Computed values

A F substitutional on N in CaRhN in #123 (site fraction 1/8) was studied in PBEsol, where its DOS near E_F (about ±0.4 eV) equals 0.509 states/eV per atom.

Within r²SCAN+rVV10, cobalt monoboride (CoB) in #62 is found to have a DOS near E_F (about ±0.4 eV) of 0.344 states/eV per atom.

Within r²SCAN-L, LiTiAlGa in #25 is found to have a DOS near E_F (about ±0.4 eV) of 0.392 states/eV per atom.

Within LDA, IrRuO4 in #14 is found to have a DOS near E_F (about ±0.4 eV) of 0.567 states/eV per atom.

Within OFR2, Sc substituting for Zr (next to 2 Ni and 10 Si) in Zr2NiSi3 in Fmmm (1 in 8) is found to have a DOS near E_F (about ±0.4 eV) of 0.313 states/eV per atom.

Within BLYP, Zr3AlSe in #63 is found to have a DOS near E_F (about ±0.4 eV) of 0.630 states/eV per atom.

Ag9AuSn4 in #1 (intermediate pair configuration) was studied in r2SCAN, where its DOS near E_F (about ±0.4 eV) equals 0.296 states/eV per atom and its defect pairing energy (negative when pairing is favourable) equals -0.006 eV.

A Zn substitutional on Pt in Mg4PtSi2 in #166 (site fraction 1/4) was studied in r2SCAN, where its DOS near E_F (about ±0.4 eV) equals 0.294 states/eV per atom.